Relaxed structures from a DFT study of an O vacancy near the interface of amorphous SiO2 on β-Ga2O3(-201)

They can include metastable forms and reference structures, such as a clean host or a free molecule. Learned potentials proposed many of the starting structures, and made any amorphous part.

A periodic cell (Ga60O155Si33), relaxed in r2SCAN:
248
Lattice="10.5862 0 0 0.3246 10.5813 0 0 0 27.0751" pbc="T T T"
Ga 7.976 0.657 0.442
Ga 4.02 6.819 0.381
Ga 10.232 2.921 0.694
Ga 1.72 4.781 0.723
O 9.788 1.123 0.851
O 5.762 7.202 0.888
O 7.992 9.45 0.908
O 3.458 5.173 0.988
O 1.411 3.028 1.107
O 8.914 6.588 1.111
O 2.103 0.317 1.193
Ga 6.325 8.865 1.321
O 10.678 8.938 1.26
O 2.957 8.046 1.366
O 6.918 1.684 1.476
O 4.102 2.401 1.503
O 6.267 4.505 1.483
O 5.099 10.151 1.513
O 9.038 3.902 1.6
O 0.774 6.025 1.673
Ga 0.106 0.087 2.311
Ga 4.54 4.103 2.274
Ga 6.56 6.136 2.335
Ga 8.985 8.473 2.284
Ga 5.291 1.234 2.378
Ga 2.46 2.114 2.419
Ga 7.415 3.285 2.359
Ga 3.496 9.634 2.424
Ga 1.435 7.567 2.457
Ga 9.664 5.494 2.585
O 7.161 8.011 2.969
O 0.772 1.539 3.307
O 1.668 9.34 3.33
O 9.476 10.071 3.276
O 2.963 3.669 3.448
O 5.069 5.706 3.413
O 10.027 7.318 3.436
O 3.465 0.758 3.473
O 5.761 2.906 3.494
O 7.928 5.327 3.474
O 6.335 0.111 3.651
O 8.526 2.294 3.67
O 10.719 4.388 3.728
O 4.513 8.55 3.659
O 2.305 6.538 3.779
Ga 8.001 0.629 4.193
Ga 10.221 2.696 4.223
Ga 1.837 4.826 4.266
Ga 4.023 6.891 4.283
Ga 6.165 9.055 4.272
Ga 1.531 9.45 5.242
Ga 3.402 0.963 5.322
Ga 5.581 3.109 5.305
Ga 7.761 5.25 5.322
Ga 9.929 7.349 5.311
O 3.212 9.857 5.844
O 5.088 1.426 5.885
O 7.279 3.572 5.88
O 9.463 5.668 5.891
O 1.031 7.791 5.854
O 0.041 0.073 6.006
O 6.569 6.449 6.026
O 8.714 8.542 5.992
O 7.877 0.742 6.063
O 2.246 2.174 6.082
O 10.089 2.838 6.085
O 4.423 4.291 6.091
O 1.672 4.942 6.117
O 3.838 7.057 6.116
O 6.003 9.184 6.089
Ga 9.383 10.069 7.045
Ga 6.092 0.387 7.14
Ga 0.695 1.588 7.097
Ga 8.298 2.485 7.092
Ga 2.888 3.695 7.138
Ga 10.504 4.571 7.124
Ga 5.045 5.821 7.119
Ga 2.079 6.694 7.102
Ga 7.192 7.951 7.113
Ga 4.228 8.826 7.131
O 9.501 1.245 8.091
O 3.276 5.443 8.13
O 0.533 6.11 8.132
O 5.445 7.574 8.101
O 2.68 8.228 8.116
O 7.615 9.701 8.084
O 4.853 10.378 8.118
O 6.775 1.901 8.179
O 1.105 3.34 8.163
O 8.95 3.975 8.176
O 10.417 8.978 8.237
O 1.71 0.513 8.315
O 6.103 4.744 8.317
O 8.252 6.84 8.283
O 3.927 2.633 8.373
Ga 9.938 7.311 8.832
Ga 7.777 5.178 8.918
Ga 1.513 9.423 8.863
Ga 3.384 0.968 8.982
Ga 5.599 3.092 8.976
Ga 9.364 1.371 9.941
Ga 0.969 3.454 10.045
Ga 3.143 5.558 9.989
Ga 5.282 7.703 9.969
Ga 7.447 9.846 9.96
O 7.011 8.115 10.399
O 9.175 10.27 10.393
O 4.843 5.995 10.469
O 0.437 1.794 10.577
O 2.656 3.9 10.6
O 9.832 7.345 10.679
O 4.2 8.96 10.676
O 1.335 9.467 10.693
O 5.992 0.394 10.813
O 3.172 1.171 10.791
O 5.629 3.264 10.826
O 7.671 5.233 10.785
O 2.039 6.81 10.753
O 10.362 4.608 10.907
O 8.336 2.313 11.261
Ga 7.994 7.075 11.617
Ga 10.239 9.209 11.609
Ga 0.5 6.213 11.68
Ga 2.714 8.402 11.742
Ga 5.769 4.956 11.804
Ga 1.512 0.725 11.903
Ga 6.452 1.864 11.969
Ga 3.58 2.826 12.002
Ga 8.788 4.161 11.983
Ga 4.691 10.476 11.968
O 8.663 8.69 12.459
O 6.399 6.507 12.639
O 10.406 0.196 12.652
O 2.962 10.03 12.695
O 4.793 1.615 12.787
O 4.225 4.449 12.82
O 0.724 7.914 12.805
O 1.964 2.329 12.912
O 9.018 5.992 12.931
Ga 9.151 1.435 12.96
O 1.452 5.173 12.959
O 3.703 7.319 12.979
O 7.04 3.729 13.137
O 5.73 9.399 13.193
O 7.5 0.776 13.337
O 9.722 3.133 13.339
Ga 3.118 5.725 13.556
Ga 7.507 9.544 13.564
Ga 0.883 3.563 13.713
Ga 5.418 7.663 13.741
Si 8.47 6.609 14.42
Si 0.607 7.922 14.441
O 7.435 7.878 14.541
Si 7.057 3.901 14.798
O 1.739 6.88 14.95
O 9.84 7.25 15.035
O 0.909 9.397 14.978
O 7.872 5.277 15.148
O 5.557 4.029 15.409
O 0.799 4.23 15.412
O 4.892 7.251 15.427
O 7.697 2.577 15.49
O 9.27 0.419 15.584
O 3.205 5.199 15.599
Si 1.574 5.54 15.883
Si 0.506 10.503 16.08
O 1.166 1.217 16.158
O 3.302 2.798 16.224
Si 4.239 4.104 16.31
Si 8.117 1.293 16.38
O 6.86 0.368 16.834
Si 4.913 8.015 16.811
O 3.941 9.34 16.865
Si 2.172 2.07 17.127
O 6.422 8.498 17.207
O 1.017 6.073 17.261
O 0.556 9.723 17.484
O 8.905 1.724 17.7
O 4.546 4.519 17.845
O 4.336 7.086 18.029
Si 6.792 9.852 18.007
O 3.064 1.125 18.056
O 1.391 3.084 18.126
O 8.331 4.213 18.14
Si 3.862 10.196 18.248
O 9.188 6.609 18.518
Si 0.213 6.395 18.623
Si 4.944 5.802 18.791
O 5.4 10.232 18.819
Si 8.51 2.765 18.871
O 6.543 6.015 18.862
Si 8.07 5.536 19.037
Si 1.065 9.285 18.961
O 8.056 9.602 18.985
O 0.893 7.708 19.223
O 2.646 9.601 19.161
Si 0.682 3.546 19.518
O 7.132 2.414 19.596
O 0.51 5.142 19.567
O 9.872 2.803 19.753
O 10.612 10.007 19.965
O 4.3 5.682 20.284
Si 9.004 9.897 20.283
O 8.331 5.177 20.592
O 1.561 3.273 20.82
O 8.277 0.655 20.991
Si 6.931 1.686 21.175
O 8.854 8.648 21.355
O 3.117 1.474 21.574
Si 4.61 5.255 21.831
O 2.66 9.313 21.777
Si 7.705 4.443 21.906
O 6.141 4.855 21.92
Si 2.506 2.934 22.026
O 7.846 2.872 22.017
O 3.646 4.014 22.243
Si 2.992 0.119 22.336
Si 9.199 8.709 22.922
O 4.328 6.391 22.971
O 0.271 8.48 23.091
Si 1.735 9.048 23.117
O 8.464 5.093 23.181
O 1.49 0.199 23.364
O 1.668 2.716 23.43
O 8.871 10.178 23.514
O 4.422 10.479 23.464
O 8.428 7.612 23.789
O 2.777 8.54 24.222
Si 1.096 1.525 24.344
Si 7.972 6.133 24.29
Si 4.969 6.712 24.449
O 6.391 5.981 24.538
O 10.12 1.398 24.629
O 5.366 8.312 24.561
Si 4.171 9.356 24.624
Si 8.896 0.322 24.904
O 1.899 1.409 25.745
O 8.622 5.803 25.709
O 3.964 6.45 25.673
O 7.758 1.044 25.75
O 9.681 9.652 25.86
O 3.995 10.087 26.059
O 10.716 7.269 26.309
O 1.553 9.523 26.253
Si 2.269 0.098 26.66
O 10.67 4.659 26.733
Si 10.775 8.828 26.683
Si 9.731 6.061 26.82

A periodic cell (Ga60O155Si33, charge +1, net moment 1 μB), relaxed in r2SCAN:
248
Lattice="10.5862 0 0 0.3246 10.5813 0 0 0 27.0751" pbc="T T T"
Ga 7.956 0.622 0.434
Ga 3.992 6.789 0.429
Ga 10.218 2.894 0.711
Ga 1.711 4.737 0.729
O 9.767 1.095 0.835
O 5.743 7.175 0.888
O 7.975 9.417 0.9
O 3.438 5.14 1.024
O 1.402 2.987 1.112
O 2.097 0.284 1.153
O 8.891 6.595 1.181
Ga 6.307 8.838 1.321
O 10.672 8.906 1.261
O 6.9 1.662 1.449
O 2.92 8.02 1.369
O 4.089 2.374 1.493
O 6.257 4.483 1.481
O 5.075 10.123 1.484
O 9.022 3.896 1.593
O 0.72 6.01 1.617
Ga 0.074 0.057 2.311
Ga 7.401 3.256 2.347
Ga 4.534 4.068 2.281
Ga 6.549 6.11 2.337
Ga 8.96 8.428 2.279
Ga 5.277 1.202 2.354
Ga 2.45 2.079 2.415
Ga 3.471 9.611 2.407
Ga 1.388 7.543 2.457
Ga 9.637 5.466 2.631
O 7.139 7.985 2.972
O 0.752 1.505 3.296
O 1.643 9.322 3.323
O 9.448 10.035 3.266
O 5.051 5.682 3.409
O 10.032 7.293 3.447
O 3.441 0.723 3.457
O 5.752 2.874 3.48
O 2.956 3.623 3.457
O 7.907 5.3 3.49
O 6.313 0.084 3.63
O 8.513 2.26 3.65
O 4.489 8.529 3.64
O 10.712 4.346 3.714
O 2.276 6.496 3.748
Ga 7.976 0.6 4.184
Ga 10.204 2.657 4.224
Ga 1.827 4.785 4.257
Ga 3.991 6.87 4.255
Ga 6.139 9.032 4.264
Ga 1.5 9.445 5.23
Ga 3.373 0.939 5.307
Ga 5.564 3.08 5.288
Ga 7.744 5.224 5.336
Ga 9.906 7.338 5.315
O 1.013 7.78 5.841
O 3.182 9.836 5.841
O 5.057 1.402 5.868
O 7.256 3.546 5.876
O 9.45 5.651 5.888
O 0.008 0.062 5.997
O 6.552 6.434 6.018
O 8.689 8.527 5.985
O 7.848 0.721 6.052
O 2.208 2.145 6.061
O 10.058 2.817 6.079
O 4.403 4.27 6.062
O 1.642 4.922 6.1
O 3.811 7.044 6.089
O 5.977 9.165 6.078
Ga 9.354 10.06 7.043
Ga 6.066 0.363 7.122
Ga 0.656 1.57 7.101
Ga 8.273 2.462 7.095
Ga 2.86 3.663 7.092
Ga 10.478 4.552 7.12
Ga 5.03 5.804 7.082
Ga 2.052 6.682 7.06
Ga 7.168 7.937 7.106
Ga 4.2 8.804 7.118
O 9.467 1.23 8.105
O 1.073 3.321 8.146
O 3.252 5.425 8.063
O 0.533 6.091 8.144
O 5.41 7.557 8.087
O 2.659 8.185 8.131
O 7.594 9.679 8.072
O 4.829 10.355 8.104
O 6.737 1.878 8.158
O 8.917 3.969 8.16
O 10.399 8.959 8.213
O 1.685 0.49 8.306
O 3.89 2.624 8.343
O 6.068 4.739 8.309
O 8.232 6.823 8.273
Ga 9.916 7.297 8.808
Ga 1.489 9.403 8.85
Ga 5.569 3.075 8.941
Ga 7.747 5.165 8.914
Ga 3.362 0.952 8.95
Ga 3.104 5.52 9.873
Ga 7.445 9.8 9.945
Ga 9.309 1.363 9.979
Ga 0.911 3.441 10.025
Ga 5.216 7.707 9.953
O 6.958 8.081 10.372
O 9.168 10.238 10.381
O 4.767 5.998 10.462
O 0.41 1.77 10.557
O 2.594 3.906 10.571
O 9.816 7.357 10.657
O 4.143 8.965 10.674
O 1.306 9.397 10.683
O 5.99 0.332 10.814
O 3.176 1.171 10.758
O 5.554 3.231 10.792
O 7.615 5.227 10.782
O 10.266 4.566 10.871
O 2.091 6.626 10.998
O 8.229 2.348 11.169
Ga 7.905 7.058 11.615
Ga 10.21 9.208 11.628
Ga 0.279 6.196 11.726
Ga 5.77 4.931 11.758
Ga 2.66 8.485 11.788
Ga 1.486 0.775 11.881
Ga 6.489 1.811 11.914
Ga 3.626 2.781 11.913
Ga 8.738 4.048 11.951
Ga 4.685 10.466 11.965
O 8.607 8.673 12.423
O 6.322 6.499 12.633
O 10.41 0.179 12.664
O 4.159 4.45 12.712
Ga 2.932 5.774 12.724
O 2.937 10.107 12.699
O 4.833 1.6 12.761
O 1.982 2.353 12.84
O 9.03 6.03 12.886
O 0.744 7.971 12.864
O 1.229 5.203 12.993
O 3.616 7.392 13.026
O 7.011 3.808 13.098
O 5.657 9.354 13.21
O 7.497 0.728 13.349
Ga 9.214 1.308 13.375
O 9.718 3.072 13.372
Ga 7.432 9.499 13.527
Ga 0.908 3.53 13.708
Ga 5.335 7.604 13.79
Si 8.515 6.657 14.395
Si 0.679 7.941 14.511
O 7.405 7.854 14.524
Si 7.002 4.048 14.748
O 9.834 7.369 15.01
O 8.001 5.287 15.114
O 1.747 6.868 15.059
O 0.952 9.426 15.122
O 9.393 0.7 15.401
O 7.481 2.627 15.414
O 1.205 4.097 15.388
O 5.559 4.425 15.367
O 4.852 7.254 15.496
Si 0.316 0.144 16.012
O 1.363 1.389 15.964
Si 1.636 5.527 15.984
O 3.657 2.93 16.172
Si 8.175 1.479 16.294
Si 4.39 4.344 16.489
O 3.169 5.402 16.481
Si 2.412 2.239 16.93
Si 4.9 8.025 16.865
O 7.134 0.465 17.001
O 3.849 9.282 16.978
O 0.497 5.86 17.09
O 6.401 8.651 17.084
O 9.142 2.193 17.347
O 0.5 10.289 17.554
O 3.18 1.194 17.866
O 1.774 3.285 18.008
O 5.051 4.56 17.984
Si 6.821 9.893 18.006
O 8.185 4.511 18.21
O 4.53 7.136 18.192
Si 3.866 10.285 18.248
Si 0.346 6.497 18.549
Si 8.829 3.1 18.616
O 1.071 7.916 18.597
O 5.429 10.321 18.8
Si 1.05 9.492 18.862
Si 5.141 5.867 18.966
O 9.376 6.687 18.998
O 7.994 9.401 19.017
O 2.59 9.895 19.223
Si 8.154 5.678 19.345
O 6.677 6.298 19.32
O 10.199 3.314 19.404
Si 1.118 3.847 19.364
O 1.129 5.456 19.516
O 7.857 2.298 19.619
O 10.5 9.796 20
Si 8.909 9.568 20.331
O 4.377 5.593 20.39
O 1.739 3.316 20.732
O 8.436 5.014 20.802
Si 8.504 1.764 21.034
O 7.973 0.25 21.129
O 8.811 8.371 21.439
O 3.07 1.337 21.529
O 2.547 9.165 21.756
Si 4.646 5.114 21.921
Si 2.537 2.83 21.995
O 6.17 4.648 22.03
Si 7.734 4.334 22.094
O 7.924 2.728 22.192
O 3.732 3.826 22.315
Si 3.213 10.559 22.29
O 4.341 6.246 23.044
Si 9.161 8.527 23.012
Si 1.688 8.906 23.141
O 10.817 8.323 23.154
O 1.603 2.602 23.331
O 1.449 0.079 23.35
O 8.437 4.922 23.407
O 4.388 10.329 23.35
O 8.836 10.022 23.534
O 8.388 7.462 23.903
O 2.768 8.431 24.214
Si 1.045 1.438 24.296
O 10.061 1.31 24.532
Si 7.93 6.011 24.474
Si 4.941 6.622 24.526
O 5.351 8.225 24.567
Si 4.156 9.272 24.586
O 6.346 5.865 24.663
Si 8.864 0.228 24.899
O 7.726 0.967 25.725
O 1.836 1.357 25.698
O 3.904 6.41 25.722
O 8.568 5.724 25.891
O 9.683 9.602 25.873
O 3.974 10.077 25.977
O 1.554 9.457 26.228
O 10.684 7.222 26.314
Si 2.251 0.056 26.625
O 10.675 4.607 26.735
Si 10.777 8.776 26.692
Si 9.753 6.016 26.927

A periodic cell (Ga60O155Si33), relaxed in r2SCAN:
248
Lattice="10.5862 0 0 0.3246 10.5813 0 0 0 27.0751" pbc="T T T"
Ga 8.054 0.59 0.343
Ga 4.167 6.849 0.279
Ga 10.315 2.895 0.636
Ga 1.811 4.77 0.668
O 9.836 1.111 0.82
O 3.569 5.173 0.797
O 5.885 7.177 0.9
O 8.109 9.391 0.872
O 9.024 6.541 1.036
O 1.489 3.023 1.072
O 2.149 0.323 1.169
O 10.838 8.883 1.245
Ga 6.436 8.844 1.325
O 6.996 1.636 1.386
O 3.099 7.991 1.382
O 4.174 2.383 1.459
O 6.345 4.475 1.452
O 5.187 10.113 1.501
O 9.119 3.86 1.572
O 0.891 5.971 1.688
Ga 4.605 4.093 2.199
Ga 9.093 8.451 2.249
Ga 0.202 0.074 2.257
Ga 5.37 1.212 2.325
Ga 7.49 3.23 2.297
Ga 6.632 6.105 2.326
Ga 2.527 2.091 2.373
Ga 1.538 7.542 2.424
Ga 3.578 9.608 2.403
Ga 9.743 5.46 2.53
O 7.257 8.002 2.97
O 9.577 10.048 3.244
O 0.838 1.526 3.281
O 1.758 9.316 3.317
O 3.531 0.744 3.443
O 5.829 2.867 3.447
O 3.021 3.682 3.372
O 8 5.314 3.445
O 5.122 5.677 3.378
O 10.088 7.282 3.406
O 6.415 0.093 3.623
O 8.579 2.267 3.646
O 0.177 4.372 3.728
O 4.59 8.537 3.668
O 2.366 6.534 3.792
Ga 8.084 0.593 4.164
Ga 10.276 2.674 4.194
Ga 1.891 4.813 4.23
Ga 4.093 6.872 4.263
Ga 6.247 9.04 4.26
Ga 1.569 9.416 5.215
Ga 3.439 0.931 5.291
Ga 5.621 3.074 5.256
Ga 7.8 5.22 5.288
Ga 9.96 7.316 5.276
O 1.053 7.766 5.848
O 3.243 9.833 5.838
O 5.121 1.4 5.867
O 7.309 3.546 5.859
O 9.489 5.645 5.887
O 0.074 0.031 5.999
O 7.915 0.707 6.043
O 6.602 6.411 6.014
O 8.744 8.505 5.981
O 2.279 2.135 6.069
O 10.119 2.802 6.066
O 4.46 4.247 6.07
O 1.705 4.907 6.094
O 3.875 7.024 6.104
O 6.041 9.161 6.081
Ga 9.41 10.032 7.032
Ga 6.115 0.354 7.121
Ga 0.72 1.55 7.08
Ga 8.322 2.451 7.068
Ga 2.916 3.659 7.114
Ga 10.529 4.537 7.101
Ga 5.073 5.782 7.099
Ga 2.102 6.66 7.078
Ga 7.218 7.917 7.102
Ga 4.252 8.795 7.115
O 9.514 1.208 8.082
O 3.291 5.404 8.115
O 0.555 6.074 8.127
O 5.464 7.542 8.092
O 2.7 8.193 8.109
O 7.631 9.671 8.08
O 4.873 10.348 8.117
O 6.796 1.87 8.171
O 1.118 3.303 8.153
O 8.97 3.941 8.167
O 10.424 8.944 8.249
O 1.717 0.477 8.32
O 6.114 4.712 8.317
O 8.262 6.808 8.293
O 3.935 2.603 8.376
Ga 9.954 7.269 8.833
Ga 7.791 5.139 8.91
Ga 1.526 9.382 8.862
Ga 3.392 0.935 8.977
Ga 5.612 3.056 8.97
Ga 9.338 1.333 9.925
Ga 7.415 9.821 9.949
Ga 0.946 3.416 10.03
Ga 3.119 5.52 9.969
Ga 5.262 7.668 9.954
O 6.984 8.091 10.412
O 9.139 10.242 10.415
O 4.812 5.964 10.467
O 0.404 1.763 10.582
O 2.622 3.875 10.614
O 9.812 7.3 10.69
O 4.172 8.916 10.676
O 1.306 9.415 10.697
O 5.961 0.37 10.815
O 3.136 1.14 10.79
O 5.605 3.237 10.828
O 7.653 5.194 10.785
O 2.015 6.766 10.756
O 10.35 4.568 10.93
O 8.305 2.286 11.262
Ga 7.962 7.029 11.613
Ga 10.208 9.161 11.614
Ga 0.49 6.173 11.691
Ga 2.685 8.362 11.741
Ga 5.715 4.919 11.808
Ga 1.473 0.691 11.906
Ga 6.403 1.843 11.988
Ga 3.523 2.796 12.017
Ga 8.761 4.129 11.986
Ga 4.651 10.449 11.952
O 8.637 8.633 12.482
O 6.346 6.468 12.638
O 10.367 0.158 12.652
O 2.926 9.995 12.693
O 4.738 1.582 12.792
O 4.177 4.415 12.845
O 0.671 7.847 12.842
Ga 9.105 1.399 12.92
O 1.907 2.303 12.934
O 1.4 5.152 13.025
O 8.932 5.927 12.958
O 3.633 7.271 12.996
O 6.938 3.655 13.185
O 5.681 9.369 13.181
O 7.46 0.737 13.34
O 9.662 3.093 13.357
Ga 7.458 9.504 13.544
Ga 3.074 5.68 13.608
Ga 0.819 3.533 13.748
Ga 5.359 7.636 13.732
Si 8.358 6.547 14.43
O 7.336 7.833 14.544
Si 0.504 7.867 14.475
Si 6.925 3.835 14.842
O 0.777 9.369 14.971
O 1.623 6.862 15.082
O 9.729 7.189 15.054
O 7.726 5.23 15.173
O 4.728 7.28 15.404
O 5.427 3.932 15.505
O 0.69 4.193 15.459
O 7.589 2.529 15.559
O 9.135 0.355 15.656
O 3.096 5.138 15.657
Si 1.459 5.495 15.969
Si 0.375 10.426 16.12
O 1.033 1.135 16.301
Si 7.997 1.241 16.443
O 3.134 2.766 16.442
Si 4.107 4.053 16.413
Si 4.72 8.036 16.788
O 6.721 0.362 16.946
O 3.753 9.361 16.924
O 6.233 8.504 17.185
Si 1.996 1.999 17.308
O 0.92 5.934 17.405
O 0.392 9.559 17.471
O 8.792 1.648 17.784
O 4.413 4.527 17.939
O 4.138 7.095 17.994
Si 6.609 9.802 18.054
O 7.948 4.034 18.232
O 2.879 1.056 18.258
O 1.152 2.949 18.323
Si 3.657 10.109 18.372
O 9.047 6.342 18.642
Si 4.805 5.874 18.796
O 6.404 6.101 18.758
Si 10.668 6.252 18.759
O 5.225 10.149 18.91
Si 8.316 2.637 18.955
Si 0.823 9.226 18.991
Si 7.805 5.401 19.087
O 7.851 9.482 19.055
O 2.415 9.458 19.224
O 0.578 7.668 19.319
O 6.939 2.079 19.638
Si 0.513 3.428 19.747
O 0.424 5.043 19.763
O 9.61 2.792 19.922
O 10.358 10.14 19.86
O 4.296 5.874 20.329
Si 8.828 9.759 20.329
O 7.801 4.947 20.642
O 1.381 3.053 21.038
O 7.741 0.275 21.238
Si 6.661 1.484 21.157
O 9.096 8.499 21.315
O 3.486 10.348 21.623
Si 4.385 5.603 21.941
Si 4.344 0.907 22.026
O 3.638 2.358 22.01
Si 7.256 4.313 22.039
O 7.229 2.688 22.108
O 5.705 4.717 22.222
Si 2.381 3.337 22.276
O 3.011 4.824 22.325
O 0.998 8.814 22.406
Si 9.941 8.618 22.708
Si 2.283 9.833 22.679
O 4.54 6.909 22.89
O 1.256 0.623 23.141
O 8.28 4.881 23.15
O 9.476 7.284 23.521
O 9.407 9.956 23.47
O 4.679 0.602 23.597
O 1.577 3.075 23.684
O 3.151 9.288 23.925
Si 8.348 6.219 24.07
O 6.827 6.715 24.146
Si 1.002 1.691 24.31
Si 5.308 7.238 24.32
O 5.614 8.827 24.528
Si 4.504 9.972 24.543
O 10.009 1.582 24.661
Si 9.097 0.22 24.85
O 7.77 0.694 25.614
O 8.754 5.82 25.57
O 4.404 6.744 25.552
O 1.734 1.352 25.729
O 10.049 9.71 25.892
O 4.181 10.493 26.047
O 0.294 7.214 26.29
O 1.927 9.307 26.307
Si 2.352 0.132 26.613
O 0.158 4.632 26.694
Si 9.825 6.04 26.738
Si 0.471 8.762 26.672
